Computed values

1. vacant O site near the boundary between non-crystalline SiO2 and non-crystalline InGaZnO4, 4.3 Å from interface 2 in a-SiO2, coordinated by 2 Si: TASK (remark: one site in one model; shallow levels aren't counted; includes a wider rearrangement of the stack) preferred charge state for a Fermi level at the valence band top of amorphous InGaZnO4 2 e, q at E_F = E_CBM of amorphous InGaZnO4 0.00 e
2. defect complex V_O + 2 Cl near the heterointerface of an amorphous Al2O3 film on amorphous InGaZnO4, 0.2 Å into the a-InGaZnO4 from interface 1: HSE (remark: one site in one model; shallow levels aren't counted) preferred charge state for a Fermi level at the valence band top of amorphous InGaZnO4 2 e, q at E_F = E_CBM of amorphous InGaZnO4 0.00 e